DFT results

At the r²SCAN level, orthorhombic PtPdCoNi (No. 74) shows a computed Eg of 0.00 eV.
According to HISS, wolframite nickel(II) tungstate (+3% isotropic strain within the (100) plane) (remark: not the ground state) has a computed Eg of 4.55 eV. When unstrained NiWO4 (wolframite, P2/c) is measured, the band gap is 2.97 eV.